Simulation summary

## amorphous InGaZnO4 cooled from the melt at 270 K/ps, O atom (bonded to 4 Zn; 3.76 Å from the defect) at interstitial H (charge -1; as H on metal; nearest metals Zn at 1.7 Å, In at 1.8 Å, Zn at 2.9 Å, Ga at 3.2 Å and In at 3.4 Å)
LAK on r2SCAN geometries results
remark: such values missed their lab check; a learned potential made the glass; usually not the lowest form at this charge; includes a lasting rearrangement of the glass
¹⁷O quadrupolar coupling constant C_Q: 1.59 MHz